Computed values

formula & space group & case & method & remark & result \\
\hline
amorphous 1:3:2 indium-gallium-zinc oxide & - & H atom (neighbours Ga at 1.71 Å (which has 4 O), In at 2.00 Å (4 O); nearest O at 2.52 and 2.66 Å) at an O vacancy holding one H (charge +1; as H on metal; the missing O was bonded to 1 In and 2 Ga; nearest metals Ga at 1.8 Å, In at 2.1 Å, Ga at 2.8 Å, Ga at 3.2 Å and Ga at 3.2 Å) & HSE06 on r²SCAN geometries & such values missed their lab check, which had only other elements; a learned potential made the glass & ²H quadrupolar coupling constant (C_Q) 0.044 MHz; EFG asymmetry parameter η 0.62 \\
CH$_{2}$C(C)C(C)CH_ads on ruthenium (10$\bar{1}$1) & - & - & RPBE//rev-vdW-DF2 & the same calculation in rev-vdW-DF2 missed its lab check & formation energy relative to CH$_{4}$(g) and H$_{2}$(g) 7.71 eV \\
gaseous MoEtCl3⁺ & - & doublet, rearranged, cation of: trichloro(ethyl)molybdenum & ωB97X-D3(BJ) & - & zero-point energy 1.887 eV \\
gas-phase abstraction Ru(cymene)(chd) + H → Ru(cyclo[CH2CHCHCHCHCH])(cymene) + H2 & - & chd: 1,3-cyclohexadiene, cymene: p-cymene & ωB97X-D3(BJ) & - & bond length r(C–H) (reactant 1, reacting bond) 1.11 Å; MBO(C–H) for the reacting bond in the first reactant 0.93; Hirshfeld charge of Ru in the first reactant 0.32 e; reaction-centre C charge in the first reactant by Hirshfeld partitioning -0.08 e \\
Si–N bond cleavage by HF together with H$_{3}$O⁺ in the silicon nitride cluster model Si(NH$_{2}$)$_{3}$-NHSiH$_{3}$ in aqueous solution & - & with 3 extra water molecules treated explicitly, 1 mol L⁻¹ preassembled etchant, via an associative pathway & r²SCAN-D4/SMD//B3LYP-D4 & this method missed its lab check & relative free energy ΔG of the adduct INT3 at 25 °C with the separated reactants as reference -159.7 kJ/mol; ΔG for forming the fourth intermediate, an adduct, from the isolated reactants at 25 °C -119.9 kJ/mol; relative Gibbs energy of TS5 (H transfer, 25 °C, separated reactants = 0) -116.4 kJ/mol; free energy of intermediate 5 (adduct) at 25 °C with respect to the separated reactants -120.4 kJ/mol; ΔG(TS6, Si–N cleavage) vs. separated reactants at 25 °C -103.1 kJ/mol; Gibbs free energy change from the separated reactants to the product complex at 25 °C -195.9 kJ/mol \\
amorphous In-Ga-Zn oxide (In:Ga:Zn = 1:1:2) & - & In atom (neighbours O at 2.06, 2.10, 2.12, 2.27, 2.32 and 2.58 Å; nearest metal Zn at 2.97 Å; 3.65 Å from the defect) at interstitial H (charge 0; as H on metal; nearest metals Zn at 1.8 Å, Zn at 1.8 Å, Ga at 2.5 Å, Zn at 2.9 Å and Zn at 3.0 Å) & r²SCAN & a learned potential made the glass; the structure isn't a minimum in HSE06; this form is never the stable one in HSE06 & s contribution to the local spin moment in the PAW sphere -0.001 electrons; p spin population ρ$_{p}$ inside the atom's PAW sphere -0.001 electrons; atomic d spin population ρ$_{d}$ within the PAW radius 0.000 electrons \\
gas-phase reaction MoCp(allyl)(CO)2 + H2 → MoCpH(CO)2 + propene & - & - & CCSD(T)//PBE0-D3(BJ) & not checked against measurements; a ground state's spin is unsure & reaction enthalpy ΔH$_{r}$ at T = 298 K 146.7 kJ/mol \\
amorphous 4:2:3 indium-gallium-zinc oxide & - & O atom (bonded to 2 In and 1 Ga; 2.90 Å from the defect) at an O vacancy holding two H (charge 0; as two H on metals; the missing O was bonded to 3 In; nearest metals In at 1.9 Å, In at 2.2 Å, In at 2.3 Å, Zn at 2.9 Å and Zn at 3.2 Å) & r²SCAN & not checked against measurements; a learned potential made the glass; with the core hole its sign may differ & ΔE$_{B}$(O 1s, initial state) with respect to the pristine-film O average -0.04 eV; initial-state O 1s core-level binding energy shift relative to the same atom in the defect-free structure -0.16 eV \\
α-aluminium oxide & #167 & Vac$_{\mathrm{O}}$–Mg$_{\mathrm{Al}}$ complex, charge 0, spin 1/2, about C1 symmetry, nucleus: Mg with 5 O at 1.94 to 2.08 Å, part of the defect, 3.28 Å from the atom with the most spin & HSE06 & the isotropic part lacks core polarization & isotropic HFCC of magnesium-25 -21.4 MHz; b(²⁵Mg) = (A∥ − a)/2 -2.16 MHz \\
Al$_{2}$O$_{3}$ on Si(001) with an interfacial SiO$_{2}$ layer & - & Si atom (bonded to 4 Si at 2.34 to 2.42 Å; 1.7 Å into the Si from the Si/SiO2 interface at the channel's lower face) in a stack & PBEsol ΔSCF on HSE06 geometries & atoms' shifts narrowly missed their lab check; one small model of the interface; the frozen core made Si's shifts 12% too large in test molecules & Si 2p core-level shift with respect to the mean binding energy in the silicon interior -0.12 eV; Si 2p XPS shift (initial-state part, referenced to the average peak position inside the Si) -0.21 eV; final-state part of the Si 2p CLS (vs. Si interior mean) 0.09 eV \\
the aqueous equilibrium [Co(H2O)6]³⁺ + C2H3O2⁻ ⇌ [Co(C2H3O2)(H2O)5]²⁺ + H2O & - & ligand, in any protonation state: acetate & ωB97M-V/SMD//B3LYP-D4 with no outer waters & this method missed its lab check; the method's mean absolute error on like measurements is 8.1 log units & binding constant expressed as log10 K at 25 °C 17.3; Δ$_{r}$G⦵(25 °C) -98.8 kJ/mol \\
(001) TiO$_{2}$/HfO$_{2}$ SL (anatase) & - & 3 and 1 cation planes in turn, stress-free, space group C2, the ideal anatase cell's axes a ≤ b, single domain at 0 K and fixed strain & r²SCAN+rVV10 with PBEsol's Born charges and ε∞ & this method missed its lab check; functionals disagree on whether it's polar; the cell is polar, so this may be a frozen ferroelectric's response; its symmetry isn't settled & static relative permittivity ε$_{r}$ (lowest principal value) 20.2; intermediate principal static dielectric constant 61.3; highest principal value of the static permittivity tensor 69.6 \\
gas-phase negative ion formation via e⁻ + ZrCl$_{2}$I → ZrCl$_{2}$ + I⁻ & - & - & ωB97M-V//ωB97X-D3(BJ) & not checked against measurements & reaction threshold energy from thermochemistry at 0 K 0.76 eV \\
HF-assisted [B(OH)$_{2}$F-F]⁻ + H2O reaction (B–F bond cleavage, aqueous) & - & dissociative route in 1 M etchant with 3 extra explicit solvent waters & LC-ωPBE-D3(BJ)/SMD//B3LYP-D4 & this method missed its lab check; the change with temperature is unreliable & log10 of the reaction rate per bond in 1/s from the Eyring equation at 80 °C with 1 M etchant 0.9 \\
amorphous 5:1:6 indium-gallium-zinc oxide & - & O atom (bonded to 1 In, 1 Ga and 2 Zn; 3.38 Å from the defect) at an O vacancy (charge +2; the missing O was bonded to 2 In and 2 Zn; nearest metals Zn at 2.3 Å, In at 2.4 Å, Zn at 2.5 Å, In at 2.6 Å and Zn at 3.0 Å) & r²SCAN & such values missed their lab check; a learned potential made the glass; the sign means little, as η is near 1 & oxygen-17 quadrupolar coupling C_Q -2.24 MHz; EFG asymmetry parameter η 0.90 \\
4H-SiC (P63mc) with a substitutional Sb concentration of 1.3×10²¹/cm³ (2.78% of Si lattice sites) & - & neutral dopant in a periodic supercell, quasi-cubic site with 4 C neighbors, undoped r2SCAN lattice parameters, 3m site symmetry, without SOC & HSE06 on r²SCAN geometries & this method missed its lab check; another form is close in energy, and other methods may prefer it & calculated change in the gap between the host-like VBM and CBM on doping -0.084 eV \\
Cu$_{2}$O(100) with bridging OH at an areal density of 5.6/nm², standing in for copper's native oxide & - & reaction Ru(EtCp)2 → C14H17Ru* + H* (by C-H scission, and then H2O leaves to the gas; Ru(EtCp)2 = bis(ethylcyclopentadienyl)ruthenium) at a full inhibitor layer of bis(dimethylamino)dimethylsilane (bound by SiMe2(NMe2)2 + H* → SiC4H12N* + C2H7N; 1.4 per nm²), supercell area 1.43 nm², p$_{gas}$ = 10 Pa & transition-state theory on optB88-vdW//r²SCAN+rVV10 & not checked against measurements; with estimated vibrations & log10 of the net turnover frequency in s⁻¹ at 150 °C, neglecting competing reactions -9.2; log10 of the net turnover frequency in s⁻¹ at 250 °C, neglecting competing reactions -7.2; log10 of the net turnover frequency in s⁻¹ at 350 °C, neglecting competing reactions -6.1 \\
the Σ41 (443)[1-10] symmetric tilt grain boundary in fcc Cu & - & - & RPBE & not checked against measurements; a lower structure may exist; may depend on the cell's size & work of separation into two free surfaces 1.93 J/m2 \\
gas-phase reaction SbH2(OEt) → SbH2(OH) + C2H4 & - & - & PBE0-D3(BJ) & not checked against measurements & reaction enthalpy ΔH$_{r}$ at T = 298 K 75.1 kJ/mol; ΔS$_{rxn}$ at 298 K and 1 bar 156 J/(mol K) \\
TiH(NH)F* dissociation into TiHF* and NH* on the N/Ti-terminated TiN(100) surface & - & - & r²SCAN+rVV10//rev-vdW-DF2 & the same calculation in rev-vdW-DF2 missed its lab check; the saddle has no imaginary mode on a rigid slab & activation energy from the adsorbed reactant 2.71 eV \\
ordered Hf$_{0.5}$Zr$_{0.5}$O$_{2}$ & #4 & Mg$_{\mathrm{Zr}}$, ordered phase of the alloy & r²SCAN & - & d$_{min}$(Mg–O), q = 0 1.97 Å; displacement of Mg from the lattice site in charge state 0 0.31 Å \\
ion-pair dissociation of gaseous W(PF$_{3}$) into W⁺ and PF$_{3}$⁻ by electron impact & - & - & ωB97M-V//ωB97X-D3(BJ) & not checked against measurements; a ground state's spin is unsure & reaction threshold energy from thermochemistry at 0 K 8.73 eV \\
the gas-phase dissociative ionization e⁻ + TiCl3(OtBu) → TiCl3 + OtBu⁺ (rearranged) + 2 e⁻ & - & - & ωB97M-V//ωB97X-D3(BJ) & not checked against measurements & reaction threshold energy from thermochemistry at 0 K 9.85 eV \\
4-layer stack of H-MoTe2 in AbA BcB CbC AcA stacking & - & anion positions in capital letters, lowest atomic plane first & r²SCAN+rVV10 & not checked against measurements & average electrostatic potential at the atoms of layer 2 relative to those of layer 1 (layers numbered from the bottom) -43.0 mV; Δn$_{e}$ transferred upwards from layer 1 to layer 2 1.43 ×10¹² cm⁻²; average electrostatic potential at the atoms of layer 3 relative to those of layer 2 (layers numbered from the bottom) 0.0 mV; Δn$_{e}$ transferred upwards from layer 2 to layer 3 0.00 ×10¹² cm⁻²; average electrostatic potential at the atoms of layer 4 relative to those of layer 3 (layers numbered from the bottom) 43.0 mV; Δn$_{e}$ transferred upwards from layer 3 to layer 4 -1.43 ×10¹² cm⁻² \\
amorphous Si$_{3}$N$_{4}$ with NH$_{2}$ and NH surface densities of 4.3 and 4.3 nm⁻² & - & etch step (*N)3Si(NH2) + HF(g) → (*N)2SiF(NH2) + *NH (HF breaking the Si-N back bond), Si center with Si-N distances of 1.73, 1.73, 1.79 and 1.79 Å before reaction, 1.79 Å bond cleaved, 1.16 nm² simulation cell & HSE06-D3(BJ)//r²SCAN+rVV10 & one patch of a glass that a learned potential made; one site of one small amorphous model; the surface is metastable, as it has a lower form & calculated band gap of the thin slab before the reaction step, including surface states 4.34 eV; E$_{HOMO}$ (slab, before reaction, vs. vacuum) -5.17 eV; LUMO level of the slab before the etch step (E$_{vac}$ = 0) -0.83 eV \\
quartz (silicon dioxide) & #154 & C$_{\mathrm{O}}$, total magnetic moment 1 μB for q = +1 and 2 μB for q = 0, metastable configuration at q = 0 & HISS & one charge is never the lowest (negative U); one vibration describes it poorly; such values missed their lab check & Huang–Rhys factor in charge state +1, starting from the geometry of charge state 0 97; ħΩ (charge +1, +1/0 configuration coordinate) 24 meV; ħΩ (charge 0, +1/0 configuration coordinate) 15 meV; full width at half maximum of the emission band at 0 K for hole capture at charge 0 0.53 eV \\
Al$_{7}$BN$_{8}$ & #8 & Hf$_{\mathrm{B}}$, ordered phase of the alloy & DD-RSH-CAM & a lower state may be missing; a further charge may be stable; this method missed its lab check & maximum stable charge state 1 e \\
adsorbed atomic Si on Rh/Si-terminated RhSi(100) (B20 structure) & - & non-reconstructed surface, lowest-γ termination & PBEsol & not checked against measurements & effective formation energy (stoichiometric bulk reference, 300 °C) 1.25 eV \\
W(110), with half a layer of O in threefold hollows (2×1) versus amorphous SiO2 with 4.1 OH per nm² & - & initial uptake of HfCl4 with no inhibitor, 10 Pa precursor partial pressure & transition-state theory on rev-vdW-DF2//r²SCAN+rVV10 (no better than guessing on published processes) & this method missed its lab check on sticking probabilities; first steps on ideal surfaces, not a film's selectivity; one patch of a glass that a learned potential made; the slab has a lower form; this approach missed its lab check on selectivity; uptake on O-covered W may be too high & log10 of the uptake rate on O-covered W over that on SiO2 (150 °C) 0.1; log10 of the uptake rate on O-covered W over that on SiO2 (250 °C) 0.1 \\
layered hexagonal AlN doped with 4.17 cat% B, held flat & - & wz (0001) in-plane lattice, ε$_{∥}$ = +3%, 1 SQS, Al$_{46}$B$_{2}$N$_{48}$ & r²SCAN+rVV10 & the same calculation in HSE06 missed its lab check & calculated band-gap energy (counting any defect levels) 3.85 eV \\
bare Co(0001) surface & - & Cl atom (in Cl3Hf; bonded to Hf, and to Co of the surface) of the adsorbed product of the step HfCl4 → HfCl3* + Cl*, adsorbed at a surface density of 1.19 × 10¹⁴ per cm² & r²SCAN ΔSCF on r²SCAN+rVV10 geometries & not checked against measurements; the product may have lower forms & Cl 2p3/2 core-level shift (CLS) from Cl bound to Hf in gas-phase HfCl$_{4}$ after conversion to the vacuum scale by adding the adsorbate-free surface's work function -2.22 eV; initial-state contribution to the Cl 2p3/2 core-level shift relative to Cl bonded to Hf in gas-phase HfCl$_{4}$, with the work function of the adsorbate-free surface added 0.24 eV; Cl 2p3/2 BE shift due to final-state effects, referenced to Cl bound to Hf in HfCl$_{4}$ vapor (WF of the adsorbate-free surface added to the BE) -2.46 eV \\
isolated neutral Be–I atom pair & - & lowest-energy electronic solution found, classical scattering integral over the repulsive part of the pair potential, energy as E$_{CM}$ & scalar-relativistic LDA & not checked against measurements; the basis may hold a barely bound electron too tightly & diffusion cross section at 3000 eV 0.255 Å² \\